Simulation summary

Q: What does rev-vdW-DF2 give for Rh(acac)(cod) adsorbed on Rh(211) precovered with 1.1 acac per nm² (1.78 nm² cell, acac: acetylacetonate, cod: 1,5-cyclooctadiene)?
A: The net Bader charge on the adsorbate is -0.41 e, the work function change on adsorption is -0.66 eV and the highest harmonic wavenumber of the adsorbate is 3088 cm-1.

Q: What does optB86b-vdW on r2SCAN geometries give for Mn on Si's site in Ti3SiC2 (space group P63/mmc)?
A: The magnetic moment of Mn is 2.80 μB.